Computed values

BaHgPdF$_6$ (space group C2) by r2SCAN => enthalpy of formation -2.39 eV per atom
Zr2NiRh (space group Amm2) by r2SCAN => enthalpy of formation -0.65 eV per atom
Ag$_6$MgS$_4$ (space group P4$_2$/nmc) by r2SCAN => enthalpy of formation -0.36 eV per atom
MnFe$_3$ (space group Pm-3n) by r2SCAN => enthalpy of formation 0.12 eV per atom
La$_3$MgAl$_8$ (space group R3m) by r2SCAN => enthalpy of formation -0.39 eV per atom
C$_{42}$H$_{22}$N$_8$O$_2$ (space group C2) by r2SCAN+rVV10 => enthalpy of formation 0.09 eV per atom
C$_6$H$_{13}$Cl$_2$Fe$_2$NO$_{11}$ (space group Cc) by r2SCAN+U+rVV10 => enthalpy of formation -0.96 eV per atom
Ca8LaPt6 (space group R-3) by r2SCAN => enthalpy of formation -0.91 eV per atom
TlMnMoO$_6$ (space group P312) by r2SCAN+U => enthalpy of formation -1.61 eV per atom
Cs$_3$AlH$_6$ (space group Fm-3m) by r2SCAN => enthalpy of formation -0.31 eV per atom
HfCuAl (space group Imma) by r2SCAN => enthalpy of formation -0.40 eV per atom
MgTe (space group P6$_3$/m) by r2SCAN+rVV10 => enthalpy of formation -0.93 eV per atom [observed: MgTe (wurtzite, P63mc): formation enthalpy = -209.2 kJ/mol, or -1.084 eV/atom (298 K)]
Sc$_3$ZrP$_3$ (space group P2$_1$3) by r2SCAN => enthalpy of formation -1.44 eV per atom
Y$_2$Pd$_4$InSn$_3$ (space group P-4m2) by r2SCAN => enthalpy of formation -0.75 eV per atom
Nb$_3$VTe$_8$ (space group P-6m2) by r2SCAN+rVV10 => enthalpy of formation -0.51 eV per atom
CuFeI2Br2 (space group P1) by r2SCAN+U+rVV10 => enthalpy of formation -0.40 eV per atom